DFT results

[r²SCAN] amorphous In-Ga-Zn-O (In:Ga:Zn = 2:3:1), O atom (of a hydroxyl; neighbours In at 2.09 Å (which has 6 O), Ga at 2.15 Å (5 O), In at 2.29 Å (6 O); H at 0.978 Å; 0.98 Å from the defect) at interstitial H (charge +1; as a hydroxyl; nearest metals Ga at 2.5 Å, In at 2.6 Å, Ga at 2.7 Å, In at 2.9 Å and Ga at 2.9 Å) (remark: such values missed their lab check; a learned potential made the glass): ¹⁷O quadrupolar coupling constant C_Q = -6.13 MHz, ηQ = 0.30